DFT results

YGaN2 [No. 122]
functional: vdW-DF-C09
remark: doubtful: it includes the strain energy of another functional's geometry
enthalpy of formation: -1.25 eV per atom